| Compound | Space group | Theory | Atomic volume [Å3/atom] |
|---|---|---|---|
| Li₁₁GeAs₅ | Cm | r2SCAN meta-GGA | 16 |
| MoO(P₂O₇) | Pnma | r2SCAN meta-GGA | 13 |
| SrPt₂Ge | Pnma | r2SCAN meta-GGA | 20 |
| K₃SmNb₂O₈ | P3̄m1 | r2SCAN meta-GGA | 18 |
| thallium metavanadate | Pbcm | r2SCAN meta-GGA | 17 |
| K₂PtO₃ | P6₃/mcm | r2SCAN meta-GGA | 15 |
| Cs₂SrCoF₆ | Fm3̄m | r2SCAN+U | 18 |
| Ca₄Au₃Sn | R3̄m | r2SCAN meta-GGA | 25 |